When a C atom (in a molecule with no bond to the surface; bonded to 3 C and Ru; one of 3 alike) of intact adsorbed (2,4-dimethylpentadienyl)(ethylcyclopentadienyl)ruthenium on hydroxylated (0001) surface of α-Al₂O₃ with a bridging OH density of 15.3 nm⁻² (coverage 0.73 × 10¹⁴ cm⁻²) is calculated with HSE06 ΔSCF on r²SCAN+rVV10 geometries (remark: not checked against measurements), the core-level C 1s binding-energy shift (relative to C bonded to 3 C and Ru in gaseous Ru(EtCp)(dmpd), a mean over 3 such atoms) is -0.78 eV.
When a C atom (in a molecule with no bond to the surface; bonded to 3 H and C; one of 8 alike) of intact adsorbed Hf(NEt2)4 on low-cristobalite SiO₂ (101) facet carrying trimethylsilyloxy groups at 2.4/nm² and OH at 2.4/nm² (coverage 0.61 × 10¹⁴ cm⁻²) is calculated with HSE06 ΔSCF on r²SCAN+rVV10 geometries (remark: not checked against measurements; one of several forms of this termination), the core-level C 1s binding-energy shift (relative to C bonded to 3 H and C in gaseous Hf(NEt2)4) is -0.61 eV.
We ran PBEsol ΔSCF on r²SCAN+rVV10 geometries on a C atom (bonded to N and 3 C; one of 2 alike) of intact adsorbed SiH2(NHtBu)2 on bare Ru(0001) (coverage 0.63 per nm²) (remark: not checked against measurements; at best metastable, as a reacted form is lower) and found that its core-level C 1s binding-energy shift (relative to C bonded to N and 3 C in gaseous SiH2(NHtBu)2, after adding the adsorbate-free surface's work function) is -0.54 eV.
We ran r²SCAN ΔSCF on r²SCAN+rVV10 geometries on a C atom (bonded to 3 H and Zn, and to Hf of the surface) of intact adsorbed ZnMe2 on hydroxyl-covered monoclinic HfO₂(-111) with OH densities of 2.3 nm⁻² (terminal) and 2.3 nm⁻² (bridging) (coverage 0.76 × 10¹⁴ cm⁻²) (remark: not checked against measurements) and found that its core-level C 1s binding-energy shift (relative to C bonded to 3 H and Zn in gaseous ZnMe2) is -0.85 eV, its initial-state part of the C 1s shift (relative to C bonded to 3 H and Zn in gaseous ZnMe2) is 0.60 eV and its final-state (screening) part of the C 1s shift (relative to C bonded to 3 H and Zn in gaseous ZnMe2) is -1.45 eV.
When a C atom (bonded to 2 H and 2 C; one of 2 alike) of intact adsorbed BuOH on bare Co(0001) (coverage 1.19 per nm²) is calculated with PBEsol ΔSCF on r²SCAN+rVV10 geometries (remark: not checked against measurements; the hole is probably overscreened in this small cell), the core-level C 1s binding-energy shift (relative to C bonded to 2 H and 2 C in gaseous BuOH, a mean over 2 such atoms, after adding the adsorbate-free surface's work function) is -0.50 eV.